compound & symmetry & system & functional & remark & surface energy per unit area [J/m2] \\
\hline
(100)-oriented CaYSe$_2$F surface & P4/nmm & film thickness 5.9 Å & DFT-r2SCAN & doubtful: the cell's symmetry or starting geometry may have kept it from a lower structure & 0.9 \\
LaAgAl4Ge2 & R-3m & (10-10) surface, 3.7 Å film & HISS & doubtful: it includes the strain energy of another functional's geometry & 1.2 \\
RbKAg2Te2 & P-3m1 & (11-20) surface, 11.8 Å film & DFT-PBEsol & - & 0.4 \\
(110)-oriented Mg$_3$Y$_4$Ru$_2$ surface & P2/m & film thickness 10.2 Å & DFT-r2SCAN & - & 1.2 \\